Relaxed structures from a DFT study of SiH2I2 adsorbed on Si-terminated NiSi2(111) precovered with 15.6 Si per nm²

They can include metastable forms and reference structures, such as a clean host or a free molecule. Learned potentials proposed many of the starting structures, and made any amorphous part.

A slab (H2I2Ni36Si91), relaxed in rev-vdW-DF2 with the first 54 atoms held:
131
Lattice="11.5344 0 0 -5.7672 9.9891 0 0 0 32.5" pbc="T T F"
Si 0 2.22 6
Si 3.845 2.22 6
Si 7.69 2.22 6
Si -1.922 5.55 6
Si 1.922 5.55 6
Si 5.767 5.55 6
Si -3.845 8.879 6
Si 0 8.879 6
Si 3.845 8.879 6
Ni 1.922 1.11 6.785
Ni 5.767 1.11 6.785
Ni 9.612 1.11 6.785
Ni 0 4.44 6.785
Ni 3.845 4.44 6.785
Ni 7.69 4.44 6.785
Ni -1.922 7.769 6.785
Ni 1.922 7.769 6.785
Ni 5.767 7.769 6.785
Si 0 0 7.57
Si 3.845 0 7.57
Si 7.69 0 7.57
Si -1.922 3.33 7.57
Si 1.922 3.33 7.57
Si 5.767 3.33 7.57
Si -3.845 6.659 7.57
Si 0 6.659 7.57
Si 3.845 6.659 7.57
Si 1.922 1.11 9.139
Si 5.767 1.11 9.139
Si 9.612 1.11 9.139
Si 0 4.44 9.139
Si 3.845 4.44 9.139
Si 7.69 4.44 9.139
Si -1.922 7.769 9.139
Si 1.922 7.769 9.139
Si 5.767 7.769 9.139
Ni 0 0 9.924
Ni 3.845 0 9.924
Ni 7.69 0 9.924
Ni -1.922 3.33 9.924
Ni 1.922 3.33 9.924
Ni 5.767 3.33 9.924
Ni -3.845 6.659 9.924
Ni 0 6.659 9.924
Ni 3.845 6.659 9.924
Si 0 2.22 10.709
Si 3.845 2.22 10.709
Si 7.69 2.22 10.709
Si -1.922 5.55 10.709
Si 1.922 5.55 10.709
Si 5.767 5.55 10.709
Si -3.845 8.879 10.709
Si 0 8.879 10.709
Si 3.845 8.879 10.709
Si -1.899 3.317 12.275
Si 1.945 3.317 12.277
Si 5.791 3.316 12.28
Si -3.822 6.646 12.281
Si 0.023 6.645 12.275
Si 3.868 6.646 12.278
Si -5.744 9.976 12.278
Si -1.898 9.975 12.28
Si 1.946 9.976 12.274
Ni 0.02 2.208 13.065
Ni 3.869 2.206 13.07
Ni 7.715 2.206 13.062
Ni -1.9 5.537 13.069
Ni 1.943 5.538 13.065
Ni 5.791 5.535 13.072
Ni -3.821 8.866 13.072
Ni 0.025 8.864 13.062
Ni 3.865 8.868 13.063
Si 1.943 1.099 13.86
Si 5.795 1.094 13.853
Si 9.636 1.096 13.865
Si 0.023 4.426 13.864
Si 3.864 4.427 13.86
Si 7.715 4.423 13.858
Si -1.895 7.756 13.858
Si 1.947 7.755 13.865
Si 5.786 7.758 13.857
Si 0.037 2.2 15.416
Si 3.887 2.196 15.421
Si 7.735 2.195 15.411
Si -1.882 5.526 15.42
Si 1.959 5.527 15.416
Si 5.806 5.526 15.425
Si -3.805 8.857 15.425
Si 0.044 8.853 15.411
Si 3.88 8.859 15.413
Ni 1.966 1.087 16.222
Ni 5.825 1.077 16.206
Ni 9.659 1.083 16.231
Ni 0.044 4.415 16.229
Ni 3.887 4.413 16.222
Ni 7.74 4.405 16.22
Ni -1.868 7.743 16.22
Ni 1.969 7.742 16.23
Ni 5.806 7.747 16.217
Si 5.809 3.298 16.948
Si -3.802 6.635 16.935
Si -1.874 9.969 16.947
Si -1.878 3.303 16.975
Si 1.963 3.306 16.971
Si 0.046 6.634 16.975
Si 3.886 6.634 16.97
Si -5.724 9.966 16.97
Si 1.969 9.962 16.973
Si 1.86 1.147 18.637
Si 5.736 1.128 18.617
Si 9.555 1.138 18.644
Si 7.646 4.447 18.629
Si -0.055 4.471 18.643
Si 3.782 4.475 18.638
Si -1.95 7.802 18.629
Si 1.869 7.805 18.644
Si 5.694 7.811 18.631
Si 3.805 0.038 19.541
Si 5.714 3.345 19.544
Si 7.644 6.685 19.493
Si 7.643 0.027 19.618
Si 11.482 0.033 19.603
Si 1.87 3.36 19.601
Si 9.569 3.353 19.605
Si -0.041 6.685 19.606
Si 3.79 6.688 19.602
H 5.792 7.755 21.97
I 6.835 4.82 22.901
I -2.684 8.351 22.898
Si 6.652 7.265 23.083
H 6.086 7.589 24.418

A slab (H2I2Ni36Si91), relaxed in rev-vdW-DF2 with the first 54 atoms held:
131
Lattice="11.5344 0 0 -5.7672 9.9891 0 0 0 32.5" pbc="T T F"
Si 0 2.22 6
Si 3.845 2.22 6
Si 7.69 2.22 6
Si -1.922 5.55 6
Si 1.922 5.55 6
Si 5.767 5.55 6
Si -3.845 8.879 6
Si 0 8.879 6
Si 3.845 8.879 6
Ni 1.922 1.11 6.785
Ni 5.767 1.11 6.785
Ni 9.612 1.11 6.785
Ni 0 4.44 6.785
Ni 3.845 4.44 6.785
Ni 7.69 4.44 6.785
Ni -1.922 7.769 6.785
Ni 1.922 7.769 6.785
Ni 5.767 7.769 6.785
Si 0 0 7.57
Si 3.845 0 7.57
Si 7.69 0 7.57
Si -1.922 3.33 7.57
Si 1.922 3.33 7.57
Si 5.767 3.33 7.57
Si -3.845 6.659 7.57
Si 0 6.659 7.57
Si 3.845 6.659 7.57
Si 1.922 1.11 9.139
Si 5.767 1.11 9.139
Si 9.612 1.11 9.139
Si 0 4.44 9.139
Si 3.845 4.44 9.139
Si 7.69 4.44 9.139
Si -1.922 7.769 9.139
Si 1.922 7.769 9.139
Si 5.767 7.769 9.139
Ni 0 0 9.924
Ni 3.845 0 9.924
Ni 7.69 0 9.924
Ni -1.922 3.33 9.924
Ni 1.922 3.33 9.924
Ni 5.767 3.33 9.924
Ni -3.845 6.659 9.924
Ni 0 6.659 9.924
Ni 3.845 6.659 9.924
Si 0 2.22 10.709
Si 3.845 2.22 10.709
Si 7.69 2.22 10.709
Si -1.922 5.55 10.709
Si 1.922 5.55 10.709
Si 5.767 5.55 10.709
Si -3.845 8.879 10.709
Si 0 8.879 10.709
Si 3.845 8.879 10.709
Si -1.9 3.317 12.278
Si 1.946 3.316 12.278
Si 5.79 3.316 12.28
Si -3.821 6.645 12.278
Si 0.024 6.645 12.275
Si 3.869 6.645 12.277
Si -5.744 9.975 12.277
Si -1.899 9.976 12.277
Si 1.945 9.976 12.276
Ni 0.022 2.207 13.067
Ni 3.868 2.206 13.071
Ni 7.711 2.206 13.071
Ni -1.899 5.538 13.066
Ni 1.945 5.538 13.065
Ni 5.79 5.536 13.072
Ni -3.82 8.865 13.064
Ni 0.023 8.864 13.06
Ni 3.865 8.864 13.064
Si 1.945 1.094 13.86
Si 5.79 1.091 13.859
Si 9.635 1.094 13.86
Si 0.024 4.427 13.86
Si 3.865 4.427 13.861
Si 7.715 4.427 13.86
Si -1.897 7.757 13.862
Si 1.944 7.756 13.863
Si 5.791 7.759 13.857
Si 0.038 2.197 15.418
Si 3.885 2.195 15.423
Si 7.728 2.195 15.422
Si -1.88 5.529 15.417
Si 1.962 5.529 15.416
Si 5.808 5.526 15.425
Si -3.802 8.855 15.414
Si 0.041 8.853 15.41
Si 3.881 8.854 15.414
Ni 1.968 1.08 16.222
Ni 5.814 1.074 16.219
Ni 9.657 1.079 16.221
Ni 0.048 4.415 16.221
Ni 3.889 4.413 16.224
Ni 7.742 4.414 16.223
Ni -1.87 7.744 16.226
Ni 1.966 7.743 16.227
Ni 5.815 7.746 16.215
Si 5.812 3.301 16.946
Si -1.875 3.301 16.958
Si 1.963 3.301 16.962
Si -3.8 6.639 16.958
Si 0.044 6.635 16.975
Si 3.889 6.638 16.96
Si -5.726 9.964 16.967
Si -1.881 9.963 16.971
Si 1.965 9.962 16.972
Si 1.869 1.126 18.635
Si 5.714 1.114 18.636
Si 9.559 1.124 18.633
Si -0.052 4.48 18.634
Si 3.776 4.473 18.634
Si 7.646 4.473 18.631
Si -1.961 7.802 18.64
Si 1.856 7.802 18.642
Si 5.713 7.805 18.627
Si 5.716 3.348 19.519
Si 3.794 0.023 19.608
Si 7.642 0.024 19.609
Si 11.485 0.023 19.605
Si 1.862 3.346 19.575
Si 9.57 3.347 19.564
Si -0.05 6.685 19.618
Si 3.791 6.694 19.566
Si 7.644 6.694 19.562
H 5.778 6.844 22.263
I 3.757 4.369 22.814
I 7.82 4.389 22.829
Si 5.781 5.707 23.225
H 5.773 6.155 24.641

A slab (H2I2Ni36Si91), relaxed in rev-vdW-DF2 with the first 54 atoms held:
131
Lattice="11.5344 0 0 -5.7672 9.9891 0 0 0 32.5" pbc="T T F"
Si 0 2.22 6
Si 3.845 2.22 6
Si 7.69 2.22 6
Si -1.922 5.55 6
Si 1.922 5.55 6
Si 5.767 5.55 6
Si -3.845 8.879 6
Si 0 8.879 6
Si 3.845 8.879 6
Ni 1.922 1.11 6.785
Ni 5.767 1.11 6.785
Ni 9.612 1.11 6.785
Ni 0 4.44 6.785
Ni 3.845 4.44 6.785
Ni 7.69 4.44 6.785
Ni -1.922 7.769 6.785
Ni 1.922 7.769 6.785
Ni 5.767 7.769 6.785
Si 0 0 7.57
Si 3.845 0 7.57
Si 7.69 0 7.57
Si -1.922 3.33 7.57
Si 1.922 3.33 7.57
Si 5.767 3.33 7.57
Si -3.845 6.659 7.57
Si 0 6.659 7.57
Si 3.845 6.659 7.57
Si 1.922 1.11 9.139
Si 5.767 1.11 9.139
Si 9.612 1.11 9.139
Si 0 4.44 9.139
Si 3.845 4.44 9.139
Si 7.69 4.44 9.139
Si -1.922 7.769 9.139
Si 1.922 7.769 9.139
Si 5.767 7.769 9.139
Ni 0 0 9.924
Ni 3.845 0 9.924
Ni 7.69 0 9.924
Ni -1.922 3.33 9.924
Ni 1.922 3.33 9.924
Ni 5.767 3.33 9.924
Ni -3.845 6.659 9.924
Ni 0 6.659 9.924
Ni 3.845 6.659 9.924
Si 0 2.22 10.709
Si 3.845 2.22 10.709
Si 7.69 2.22 10.709
Si -1.922 5.55 10.709
Si 1.922 5.55 10.709
Si 5.767 5.55 10.709
Si -3.845 8.879 10.709
Si 0 8.879 10.709
Si 3.845 8.879 10.709
Si -1.899 3.317 12.276
Si 1.947 3.316 12.277
Si 5.791 3.316 12.28
Si -3.821 6.645 12.277
Si 0.024 6.646 12.275
Si 3.868 6.646 12.278
Si -5.744 9.976 12.277
Si -1.898 9.975 12.278
Si 1.945 9.976 12.278
Ni 0.023 2.209 13.063
Ni 3.868 2.207 13.072
Ni 7.712 2.207 13.071
Ni -1.897 5.537 13.06
Ni 1.944 5.535 13.065
Ni 5.791 5.536 13.071
Ni -3.82 8.864 13.064
Ni 0.022 8.864 13.066
Ni 3.868 8.866 13.068
Si 1.943 1.094 13.857
Si 5.791 1.093 13.86
Si 9.637 1.097 13.86
Si 0.022 4.427 13.863
Si 3.866 4.428 13.861
Si 7.717 4.429 13.859
Si -1.899 7.753 13.862
Si 1.945 7.754 13.86
Si 5.792 7.757 13.86
Si 0.04 2.2 15.414
Si 3.886 2.196 15.425
Si 7.731 2.198 15.423
Si -1.88 5.527 15.409
Si 1.96 5.525 15.416
Si 5.809 5.527 15.423
Si -3.803 8.854 15.414
Si 0.039 8.851 15.417
Si 3.884 8.857 15.418
Ni 1.967 1.08 16.214
Ni 5.816 1.076 16.222
Ni 9.662 1.086 16.222
Ni 0.045 4.414 16.227
Ni 3.89 4.414 16.224
Ni 7.744 4.417 16.219
Ni -1.874 7.736 16.225
Ni 1.968 7.739 16.221
Ni 5.816 7.745 16.222
Si 5.815 3.304 16.946
Si -1.878 3.305 16.972
Si 1.963 3.301 16.959
Si -3.802 6.636 16.971
Si 0.043 6.633 16.975
Si 3.89 6.638 16.962
Si -5.724 9.965 16.968
Si -1.882 9.96 16.957
Si 1.972 9.961 16.958
Si 1.863 1.136 18.627
Si 5.715 1.128 18.63
Si 9.572 1.146 18.633
Si -0.064 4.478 18.642
Si 3.78 4.48 18.633
Si 7.657 4.48 18.636
Si -1.972 7.783 18.639
Si 1.859 7.791 18.635
Si 5.725 7.805 18.635
Si 5.724 3.361 19.519
Si 3.79 0.018 19.56
Si 7.652 0.024 19.564
Si 11.488 0.029 19.605
Si 1.864 3.356 19.564
Si 9.565 3.356 19.609
Si -0.048 6.686 19.618
Si 3.798 6.7 19.576
Si 7.642 6.688 19.608
H 2.722 1.552 22.245
I 5.867 1.012 22.826
I 3.849 4.538 22.814
Si 3.702 2.115 23.215
H 3.302 1.891 24.628

A slab (H2I2Ni36Si91), relaxed in rev-vdW-DF2 with the first 54 atoms held:
131
Lattice="11.5344 0 0 -5.7672 9.9891 0 0 0 32.5" pbc="T T F"
Si 0 2.22 6
Si 3.845 2.22 6
Si 7.69 2.22 6
Si -1.922 5.55 6
Si 1.922 5.55 6
Si 5.767 5.55 6
Si -3.845 8.879 6
Si 0 8.879 6
Si 3.845 8.879 6
Ni 1.922 1.11 6.785
Ni 5.767 1.11 6.785
Ni 9.612 1.11 6.785
Ni 0 4.44 6.785
Ni 3.845 4.44 6.785
Ni 7.69 4.44 6.785
Ni -1.922 7.769 6.785
Ni 1.922 7.769 6.785
Ni 5.767 7.769 6.785
Si 0 0 7.57
Si 3.845 0 7.57
Si 7.69 0 7.57
Si -1.922 3.33 7.57
Si 1.922 3.33 7.57
Si 5.767 3.33 7.57
Si -3.845 6.659 7.57
Si 0 6.659 7.57
Si 3.845 6.659 7.57
Si 1.922 1.11 9.139
Si 5.767 1.11 9.139
Si 9.612 1.11 9.139
Si 0 4.44 9.139
Si 3.845 4.44 9.139
Si 7.69 4.44 9.139
Si -1.922 7.769 9.139
Si 1.922 7.769 9.139
Si 5.767 7.769 9.139
Ni 0 0 9.924
Ni 3.845 0 9.924
Ni 7.69 0 9.924
Ni -1.922 3.33 9.924
Ni 1.922 3.33 9.924
Ni 5.767 3.33 9.924
Ni -3.845 6.659 9.924
Ni 0 6.659 9.924
Ni 3.845 6.659 9.924
Si 0 2.22 10.709
Si 3.845 2.22 10.709
Si 7.69 2.22 10.709
Si -1.922 5.55 10.709
Si 1.922 5.55 10.709
Si 5.767 5.55 10.709
Si -3.845 8.879 10.709
Si 0 8.879 10.709
Si 3.845 8.879 10.709
Si -1.9 3.317 12.282
Si 1.945 3.316 12.276
Si 5.791 3.316 12.279
Si -3.821 6.646 12.279
Si 0.023 6.646 12.279
Si 3.869 6.646 12.273
Si -5.744 9.976 12.276
Si -1.899 9.976 12.278
Si 1.946 9.976 12.278
Ni 0.022 2.207 13.069
Ni 3.867 2.208 13.066
Ni 7.713 2.205 13.073
Ni -1.898 5.537 13.073
Ni 1.947 5.537 13.059
Ni 5.788 5.537 13.064
Ni -3.823 8.867 13.066
Ni 0.024 8.866 13.067
Ni 3.868 8.865 13.059
Si 1.946 1.096 13.864
Si 5.787 1.096 13.862
Si 9.637 1.092 13.858
Si 0.028 4.427 13.858
Si 3.867 4.427 13.861
Si 7.71 4.428 13.857
Si -1.9 7.759 13.862
Si 1.949 7.754 13.855
Si 5.79 7.757 13.861
Si 0.04 2.197 15.42
Si 3.883 2.197 15.418
Si 7.729 2.196 15.427
Si -1.882 5.527 15.427
Si 1.965 5.526 15.407
Si 5.803 5.529 15.415
Si -3.806 8.858 15.418
Si 0.042 8.855 15.419
Si 3.887 8.854 15.407
Ni 1.967 1.084 16.229
Ni 5.812 1.08 16.226
Ni 9.661 1.075 16.218
Ni 0.055 4.415 16.218
Ni 3.888 4.414 16.224
Ni 7.73 4.416 16.217
Ni -1.874 7.746 16.226
Ni 1.977 7.738 16.211
Ni 5.811 7.744 16.223
Si -1.877 3.304 16.937
Si 1.967 3.305 16.972
Si 5.806 3.305 16.963
Si -3.804 6.639 16.962
Si 0.049 6.637 16.953
Si 3.89 6.633 16.969
Si -5.723 9.963 16.972
Si -1.883 9.966 16.974
Si 1.966 9.957 16.954
Si 1.863 1.144 18.642
Si 5.705 1.138 18.64
Si 9.561 1.121 18.63
Si -0.035 4.478 18.63
Si 3.777 4.481 18.635
Si 7.615 4.483 18.636
Si -1.977 7.81 18.639
Si 1.885 7.791 18.619
Si 5.698 7.808 18.635
Si 9.564 3.358 19.499
Si 3.787 0.034 19.602
Si 7.636 0.014 19.562
Si 11.484 0.028 19.607
Si 1.873 3.359 19.607
Si 5.699 3.361 19.574
Si -0.038 6.699 19.56
Si 3.794 6.689 19.615
Si 7.629 6.703 19.573
H 6.792 4.966 22.217
I 7.902 1.978 22.81
I -1.599 5.505 22.805
Si 7.767 4.406 23.192
H 7.363 4.641 24.602

A slab (H2I2Ni36Si91), relaxed in rev-vdW-DF2 with the first 54 atoms held:
131
Lattice="11.5344 0 0 -5.7672 9.9891 0 0 0 32.5" pbc="T T F"
Si 0 2.22 6
Si 3.845 2.22 6
Si 7.69 2.22 6
Si -1.922 5.55 6
Si 1.922 5.55 6
Si 5.767 5.55 6
Si -3.845 8.879 6
Si 0 8.879 6
Si 3.845 8.879 6
Ni 1.922 1.11 6.785
Ni 5.767 1.11 6.785
Ni 9.612 1.11 6.785
Ni 0 4.44 6.785
Ni 3.845 4.44 6.785
Ni 7.69 4.44 6.785
Ni -1.922 7.769 6.785
Ni 1.922 7.769 6.785
Ni 5.767 7.769 6.785
Si 0 0 7.57
Si 3.845 0 7.57
Si 7.69 0 7.57
Si -1.922 3.33 7.57
Si 1.922 3.33 7.57
Si 5.767 3.33 7.57
Si -3.845 6.659 7.57
Si 0 6.659 7.57
Si 3.845 6.659 7.57
Si 1.922 1.11 9.139
Si 5.767 1.11 9.139
Si 9.612 1.11 9.139
Si 0 4.44 9.139
Si 3.845 4.44 9.139
Si 7.69 4.44 9.139
Si -1.922 7.769 9.139
Si 1.922 7.769 9.139
Si 5.767 7.769 9.139
Ni 0 0 9.924
Ni 3.845 0 9.924
Ni 7.69 0 9.924
Ni -1.922 3.33 9.924
Ni 1.922 3.33 9.924
Ni 5.767 3.33 9.924
Ni -3.845 6.659 9.924
Ni 0 6.659 9.924
Ni 3.845 6.659 9.924
Si 0 2.22 10.709
Si 3.845 2.22 10.709
Si 7.69 2.22 10.709
Si -1.922 5.55 10.709
Si 1.922 5.55 10.709
Si 5.767 5.55 10.709
Si -3.845 8.879 10.709
Si 0 8.879 10.709
Si 3.845 8.879 10.709
Si -1.899 3.316 12.278
Si 1.946 3.316 12.277
Si 5.791 3.316 12.275
Si -3.822 6.646 12.278
Si 0.023 6.646 12.277
Si 3.869 6.646 12.278
Si -5.744 9.976 12.28
Si -1.9 9.976 12.276
Si 1.946 9.975 12.277
Ni 0.023 2.206 13.071
Ni 3.87 2.207 13.06
Ni 7.711 2.206 13.064
Ni -1.9 5.536 13.067
Ni 1.947 5.535 13.064
Ni 5.789 5.534 13.066
Ni -3.823 8.867 13.072
Ni 0.023 8.869 13.063
Ni 3.868 8.866 13.072
Si 1.95 1.099 13.859
Si 5.789 1.097 13.863
Si 9.633 1.098 13.861
Si 0.024 4.428 13.86
Si 3.868 4.423 13.862
Si 7.712 4.425 13.86
Si -1.897 7.757 13.86
Si 1.943 7.754 13.857
Si 5.791 7.753 13.86
Si 0.041 2.197 15.423
Si 3.887 2.197 15.409
Si 7.727 2.196 15.416
Si -1.884 5.527 15.418
Si 1.964 5.524 15.414
Si 5.806 5.522 15.417
Si -3.804 8.858 15.423
Si 0.04 8.86 15.414
Si 3.885 8.855 15.425
Ni 1.976 1.087 16.219
Ni 5.812 1.085 16.227
Ni 9.656 1.085 16.224
Ni 0.048 4.415 16.222
Ni 3.893 4.407 16.225
Ni 7.734 4.409 16.221
Ni -1.873 7.745 16.222
Ni 1.966 7.74 16.214
Ni 5.816 7.736 16.223
Si -5.72 9.964 16.946
Si -1.878 3.308 16.961
Si 1.965 3.306 16.971
Si 5.81 3.304 16.975
Si -3.796 6.632 16.958
Si 0.042 6.636 16.968
Si 3.884 6.63 16.958
Si -1.878 9.965 16.972
Si 1.962 9.961 16.96
Si 5.703 1.149 18.642
Si 1.89 1.151 18.636
Si 9.547 1.151 18.634
Si -0.042 4.476 18.635
Si 3.795 4.454 18.64
Si 7.626 4.463 18.634
Si -1.963 7.806 18.633
Si 1.863 7.796 18.627
Si 5.714 7.788 18.631
Si 11.491 0.032 19.518
Si 3.798 0.027 19.609
Si 7.631 0.026 19.565
Si 1.875 3.36 19.608
Si 5.718 3.357 19.618
Si 9.565 3.372 19.575
Si -0.046 6.689 19.605
Si 3.79 6.678 19.561
Si 7.651 6.684 19.564
H 2.72 8.215 22.263
I 9.618 1.215 22.811
I 5.868 7.678 22.823
Si 3.707 8.782 23.223
H 3.317 8.565 24.64
